Calculated properties

HSE06@PBE run on GaAl2InO6 in R3, #146, Ga(Al) (q = 0) center (site 2 of 2), cell size N_atoms = 40 finished: theoretical largest gap near E_F = 4.869 eV, theoretical highest occupied to lowest unoccupied eigenvalue gap = 4.869 eV
PBEsol+U run on orthorhombic Li2NiO2, V(O) (q = 0) center, cell size N_atoms = 45 finished: theoretical largest gap near E_F = 1.850 eV, theoretical highest occupied to lowest unoccupied eigenvalue gap = 1.850 eV